{"compound": "trirutile-type nickel tantalate", "system": "Cr dopant on a Ni site (CrNi), 25% Cr", "method": "MS0", "remark": "doubtful: the moment doesn't fit the electron count, so bands are partly filled on this k-mesh", "total magnetization of the cell [μB]": 8.667, "maximum spin magnetic moment on a single atom [μB]": 2.974}
{"compound": "RhPt4", "space_group": "R-3m", "method": "PBEsol", "atomic volume [A^3/atom]": 15}
{"compound": "Mo₄RhV₅", "space_group": "P4/mmm", "system": "(101) facet, 11.9 Å film", "method": "r2SCAN", "average nearest-neighbor distance ⟨dNN⟩ [Å]": 2.528, "separation of the film's two opposite outermost atomic planes [Å]": 10.98, "smallest interatomic separation [Å]": 2.362}
{"compound": "Al₆CuLi₃Ni₂Y₆", "space_group": "P6̄", "method": "optPBE-vdW", "density of states within about 0.4 eV of the Fermi energy [states/eV per atom]": 0.807}